Simulation summary

crystal	space group	functional	B$_0$ [GPa]
Al$_2$BIn$_3$P$_6$	P3m1	MACE-MPA-0 (machine-learned potential)	79
I$_4$RbTl$_3$	Cmmm	HSE06 hybrid DFT	13
O$_5$Ta$_2$	C2/m	rVV10	201
Au$_6$La$_2$Tl	P$\bar{3}$m1	PET-MAD-S 1.6 (machine-learned potential)	85
Al$_3$Cu$_2$Pt	P4/mmm	r2SCAN meta-GGA	152
B$_2$Cu$_3$Y	P6/mmm	r2SCAN meta-GGA	159
Ag$_4$CuNiSn$_2$	Pm	PET-OMat-S (machine-learned potential)	80
MgTi3Ir2NiIn2	Amm2	DFT (PBEsol)	152